Simulation summary

Within r2SCAN, wz-CdSe (P6_3mc) with Ga substituting on 6.25% of the Cd sites, 1.1×10²¹ cm⁻³ (neutral dopant in a periodic supercell, lattice parameters fixed at undoped r2SCAN+rVV10 values, 3m site symmetry) (remark: not checked against measurements) is found to have a mean nearest-neighbor distance of Ga of 2.516 Å, a shortest nearest-neighbor distance of Ga of 2.511 Å, a longest nearest-neighbor distance of Ga of 2.518 Å, a displacement of Ga from the lattice site of 0.01 Å and a mean nearest-neighbor distance of the replaced atom in the undoped host of 2.642 Å.